DFT results

[r2SCAN+rVV10 with HSE06 band edges] polar orthorhombic hafnia-type HfO2(210) with a Hf(0001) overlayer: n-type Schottky barrier = 1.62 eV; vs experiment: Hf on HfO2: Schottky barrier for electrons = 2.15 eV (passive or anodic film on its parent metal, in electrolyte, internal photoemission)